{"formula": "YAg₂Si₂", "sg": "I4/mmm, tetragonal", "case": "dilute solid solution of gallium", "xc": "r²SCAN", "remark": "it replaces Si", "heat of solution at saturation [eV]": 0.07, "change of volume [Å³ per solute atom]": 2.4}
{"formula": "Ba₂CaTe₃", "sg": "P3̄m1, trigonal", "case": "vacancy on the tellurium sublattice (V(Te)), Wyckoff 2d, x = 1/3, y = 2/3, z = 0.86", "xc": "r2SCAN+rVV10 with HSE06 band edges", "remark": "further charges may be stable", "emission width at 300 K (electron capture at charge +2) [eV]": 0.32}
{"formula": "(100)-oriented Ti₃O₃N₂ surface", "sg": "Cmcm, orthorhombic", "case": "top layer Ti₃O₃N₂, then Ti₃O₃N₂, from the bulk band edges", "xc": "HSE", "ionization potential [eV]": 6.41}
{"formula": "NbCoP", "sg": "Pnma", "case": "(210) surface, ending in P over Nb", "xc": "r²SCAN", "tensile surface stress averaged over directions [N/m]": 3.2}
{"formula": "Gd₀.₃₇₅Y₀.₆₂₅TiO₃", "sg": "Pnma, orthorhombic", "case": "chemically disordered alloy", "xc": "r2SCAN+U", "formation energy [eV per atom]": -3.58}
{"formula": "CdBeS₂", "sg": "Pna2₁, orthorhombic", "case": "sulfur-on-cadmium antisite defect (S(Cd))", "xc": "r2SCAN with HSE06 band edges", "transition level above valence band (-1/-2) [eV]": 2.21, "transition level below conduction band (-1/-2) [eV]": 1.39}
{"formula": "(100)-oriented Cr3Si-type Nb₃Rh surface", "case": "top layer a half layer of Nb, then Nb₂Rh", "xc": "r²SCAN", "outer atoms move out from slab middle (Nb) [Å]": -0.20}
{"formula": "SnGeS₃", "sg": "P2₁/c, monoclinic", "case": "vacancy on the sulfur sublattice (V(S)), 4e position (0.05, 0.68, 0.92), grown under conditions most conducive to this defect", "xc": "r2SCAN+rVV10 with HSE06 band edges", "remark": "further charges may be stable", "formation energy with Fermi level at valence band top (charge 0) [eV]": 0.64}
{"formula": "(110)-oriented antiperovskite Fe₃PdN surface", "case": "top layer a half layer of Fe, then FePdN", "xc": "r²SCAN", "mean surface energy [J/m²]": 2.07, "mean tensile surface stress averaged over directions [N/m]": 1.1}
{"formula": "8H-SiC", "case": "phosphorus substitutional on silicon (P(Si)), Wyckoff 2b, x = 1/3, y = 2/3, z = 0.38, at the chemical potential limit most favourable to the defect", "xc": "r2SCAN with HSE06 band edges", "remark": "further charges may be stable", "formation energy with Fermi level in mid gap [eV]": -0.09}
{"formula": "GeVO4", "sg": "Cmmm", "case": "(110) surface, ending in O over Ge, from the bulk band edges", "xc": "HSE", "ionization potential [eV]": 8.90}
{"formula": "BiBr3", "sg": "C2/m", "xc": "r2SCAN+rVV10", "layer electron affinity [eV]": 4.08, "layer thickness between outermost nuclei [Å]": 3.33, "layer spacing in the crystal [Å]": 6.41, "shortest contact between layers [Å]": 3.89}